{"formula": "bare Ru(0001)", "case": "Si atom (bonded to 4 O) of intact adsorbed Si(OEt)4, coverage 0.99 per nm²", "xc": "r2SCAN ΔSCF on r2SCAN+rVV10 geometries", "remark": "not checked against measurements", "initial-state part of the Si 2p3/2 shift (relative to Si bonded to 4 O in gaseous Si(OEt)4, after adding the adsorbate-free surface's work function) [eV]": 3.00}
{"formula": "gas-phase dissociative electron attachment e⁻ + SnEtCl2 → SnEtCl⁻ + Cl", "xc": "PBE0-D3(BJ)//ωB97X-D3(BJ)", "remark": "not checked against measurements", "thermodynamic threshold energy at 0 K [eV]": 1.44}
{"formula": "OH-terminated amorphous HfO2 (6.7 OH nm⁻²)", "case": "reaction O-H* + B2H6 → O-B2H5* + H2, 1.19 nm² supercell", "xc": "HSE06-D3(BJ)//r2SCAN+rVV10", "remark": "not checked against measurements; one patch of a glass that a learned potential made; other bonds change too", "reaction energy with the products still adsorbed, referenced to the separated reactants [eV]": -0.61, "overall energy change of reaction from isolated reactants to isolated products [eV]": -0.51, "desorption energy E_des of the gas-phase product [eV]": 0.10}
{"formula": "EtSH adsorbed on bare InP(110)", "case": "coverage 0.68 per nm², intact", "xc": "ωB97M-V//r2SCAN+rVV10", "remark": "the same calculation in r2SCAN+rVV10 missed its lab check", "binding energy to the surface (negative if bound) [eV]": -1.05}